At the DFT (r2SCAN) level, RbCaF3 in Pm-3m shows a density ρ of 3.44 g cm⁻³, a decomposition energy ΔE$_d$ (compound minus competing phases) of -8 meV atom⁻¹ and an atomisation energy per atom of 4.81 eV per atom. Experiment gives RbCaF3 (Pm-3m) a density of 3.429 g/cm³ (cubic perovskite, 298 K, X-ray density).
At the r²SCAN+rVV10 level, InPO$_4$ in Imma, #74 shows a density ρ of 4.18 g cm⁻³, a decomposition energy ΔE$_d$ (compound minus competing phases) of 61 meV atom⁻¹ and an atomisation energy per atom of 5.15 eV per atom. In the lab, InPO4 (orthorhombic, Cmcm) shows a density of 4.9 g/cm³ (298 K).
According to DFT (r2SCAN), KVO$_3$ in Pbcm, #57 has a density ρ of 2.93 g cm⁻³, a decomposition energy ΔE$_d$ (compound minus competing phases) of -19 meV atom⁻¹ and an atomisation energy per atom of 5.35 eV per atom. Measurements on it find a density of 2.848 g/cm³ (orthorhombic, calculated from measured cell, X-ray density).
According to hybrid DFT (HSE06), LiDyS2 in R-3m has a density ρ of 4.79 g cm⁻³ and a decomposition energy ΔE$_d$ (compound minus competing phases) of -41 meV atom⁻¹.
At the DFT (r2SCAN) level, Sm$_3$BeAlO$_7$ in P6$_3$, #173 shows a density ρ of 6.53 g cm⁻³ and a decomposition energy ΔE$_d$ (compound minus competing phases) of 60 meV atom⁻¹.
According to r²SCAN+rVV10, AgAsSe in Pnma, #62 has a density ρ of 5.78 g cm⁻³, a decomposition energy ΔE$_d$ (compound minus competing phases) of 48 meV atom⁻¹, an atomisation energy per atom of 3.04 eV per atom and a density of states at the Fermi level of 0.08 per eV per atom.
At the r²SCAN+rVV10 level, Ca$_2$CuGa$_2$As$_3$ in P-6m2, #187 shows a density ρ of 4.87 g cm⁻³, a decomposition energy ΔE$_d$ (compound minus competing phases) of 11 meV atom⁻¹ and an atomisation energy per atom of 3.81 eV per atom.
According to DFT (r2SCAN), Hf$_3$CuO in Cmcm, #63 has a density ρ of 12.97 g cm⁻³, a decomposition energy ΔE$_d$ (compound minus competing phases) of 31 meV atom⁻¹, an atomisation energy per atom of 6.37 eV per atom and a density of states at the Fermi level of 0.77 per eV per atom.
According to DFT (r2SCAN), AgSb$_2$O$_6$ in Imma, #74 has a density ρ of 5.55 g cm⁻³, a decomposition energy ΔE$_d$ (compound minus competing phases) of 124 meV atom⁻¹ and an atomisation energy per atom of 3.86 eV per atom.
According to DFT (r2SCAN), AcWN$_3$ in R3c, #161 has a density ρ of 11.08 g cm⁻³, a decomposition energy ΔE$_d$ (compound minus competing phases) of -80 meV atom⁻¹ and an atomisation energy per atom of 6.37 eV per atom.
According to r²SCAN+rVV10, BeGeAs$_2$ in Pna2$_1$, #33 has a density ρ of 4.91 g cm⁻³, a decomposition energy ΔE$_d$ (compound minus competing phases) of 14 meV atom⁻¹ and an atomisation energy per atom of 3.75 eV per atom.
At the DFT (r2SCAN) level, CaMgHf₂O₆ in No. 26 shows a density ρ of 7.17 g cm⁻³ and an atomisation energy per atom of 6.85 eV per atom.
At the DFT (r2SCAN) level, Rh$_4$Sb$_3$Te$_5$ in R3, #146 shows a density ρ of 8.71 g cm⁻³, a decomposition energy ΔE$_d$ (compound minus competing phases) of 15 meV atom⁻¹, an atomisation energy per atom of 3.92 eV per atom and a density of states at the Fermi level of 0.38 per eV per atom.
According to DFT (r2SCAN), Ti$_5$CN$_3$ in R-3m, #166 has a density ρ of 5.10 g cm⁻³, a decomposition energy ΔE$_d$ (compound minus competing phases) of 84 meV atom⁻¹, an atomisation energy per atom of 6.59 eV per atom and a density of states at the Fermi level of 0.55 per eV per atom.
At the DFT (r2SCAN) level, Sc$_2$RuAl in Fm-3m, #225 shows a density ρ of 5.11 g cm⁻³, a decomposition energy ΔE$_d$ (compound minus competing phases) of 64 meV atom⁻¹, an atomisation energy per atom of 5.04 eV per atom and a density of states at the Fermi level of 0.54 per eV per atom.
At the DFT (r2SCAN) level, Fe7Rh6 in R-3 shows a density ρ of 9.71 g cm⁻³, a decomposition energy ΔE$_d$ (compound minus competing phases) of 178 meV atom⁻¹, an atomisation energy per atom of 5.07 eV per atom and a density of states at the Fermi level of 0.91 per eV per atom.
At the hybrid DFT (HSE06) level, TiCuAuIn in I-4m2, #119 shows a density ρ of 10.40 g cm⁻³.
According to DFT (r2SCAN), CaTiN$_2$ in P4/nmm, #129 has a density ρ of 3.58 g cm⁻³, a decomposition energy ΔE$_d$ (compound minus competing phases) of -92 meV atom⁻¹ and an atomisation energy per atom of 5.73 eV per atom.
According to DFT (r2SCAN), ordered Ba$_{0.5}$Sr$_{0.5}$O$_2$ in P4/mmm, #123 has a density ρ of 5.20 g cm⁻³, a decomposition energy ΔE$_d$ (compound minus competing phases) of 39 meV atom⁻¹ and an atomisation energy per atom of 4.59 eV per atom.
According to DFT (r2SCAN), Hf2Ti7N9 in P-31m (no spin) has a density ρ of 7.55 g cm⁻³, an atomisation energy per atom of 6.83 eV per atom and a density of states at the Fermi level of 0.362 per eV per atom.
At the DFT (r2SCAN) level, Be$_{27}$TeS$_{26}$ in F-43m, #216 shows a density ρ of 2.51 g cm⁻³, a decomposition energy ΔE$_d$ (compound minus competing phases) of 17 meV atom⁻¹ and an atomisation energy per atom of 4.53 eV per atom.
According to DFT (r2SCAN), ordered Ba$_{0.5}$Sr$_{1.5}$TiGeO$_6$ in P4/mmm, #123 has a density ρ of 5.92 g cm⁻³, a decomposition energy ΔE$_d$ (compound minus competing phases) of 57 meV atom⁻¹ and an atomisation energy per atom of 5.86 eV per atom.
According to DFT (r2SCAN), MgPtSc$_8$Te$_8$ in R-3, #148 has a density ρ of 5.75 g cm⁻³, a decomposition energy ΔE$_d$ (compound minus competing phases) of 58 meV atom⁻¹, an atomisation energy per atom of 4.49 eV per atom and a density of states at the Fermi level of 0.28 per eV per atom.
At the r²SCAN+D4 level, Sb$_2$Po$_3$ in R-3m, #166 shows a density ρ of 8.28 g cm⁻³, a decomposition energy ΔE$_d$ (compound minus competing phases) of -8 meV atom⁻¹ and a density of states at the Fermi level of 0.01 per eV per atom.
According to r²SCAN+rVV10, Ba$_2$PdH$_4$ in I4/mmm, #139 has a density ρ of 5.26 g cm⁻³, a decomposition energy ΔE$_d$ (compound minus competing phases) of 20 meV atom⁻¹ and an atomisation energy per atom of 3.23 eV per atom.
According to DFT (r2SCAN), LiPa$_3$O$_8$ in I4/mmm, #139 has a density ρ of 9.11 g cm⁻³ and an atomisation energy per atom of 7.32 eV per atom.
At the r²SCAN+rVV10 level, Ba$_4$GeP$_4$ in P-43n, #218 shows a density ρ of 4.41 g cm⁻³, a decomposition energy ΔE$_d$ (compound minus competing phases) of -5 meV atom⁻¹ and an atomisation energy per atom of 4.17 eV per atom.
According to r²SCAN+rVV10, HgCd$_2$F$_6$ in P-6, #174 has a density ρ of 8.34 g cm⁻³, a decomposition energy ΔE$_d$ (compound minus competing phases) of 11 meV atom⁻¹ and an atomisation energy per atom of 3.20 eV per atom.
At the DFT (r2SCAN) level, Fe$_2$Pt$_6$Be in Fm-3m, #225 shows a density ρ of 16.49 g cm⁻³, a decomposition energy ΔE$_d$ (compound minus competing phases) of 226 meV atom⁻¹, an atomisation energy per atom of 5.44 eV per atom and a density of states at the Fermi level of 0.55 per eV per atom.
At the DFT (r2SCAN) level, LiMgHf$_2$B$_5$ in P-3m1, #164 shows a density ρ of 6.93 g cm⁻³, a decomposition energy ΔE$_d$ (compound minus competing phases) of 10 meV atom⁻¹, an atomisation energy per atom of 5.97 eV per atom and a density of states at the Fermi level of 0.12 per eV per atom.
According to DFT (r2SCAN), NiRh$_2$Bi$_6$ in Cm, #8 has a density ρ of 10.99 g cm⁻³, a decomposition energy ΔE$_d$ (compound minus competing phases) of 60 meV atom⁻¹, an atomisation energy per atom of 3.34 eV per atom and a density of states at the Fermi level of 0.39 per eV per atom.
At the r²SCAN+rVV10 level, Ga3SbBr6 in P21 shows a density ρ of 4.13 g cm⁻³ and an atomisation energy per atom of 2.81 eV per atom.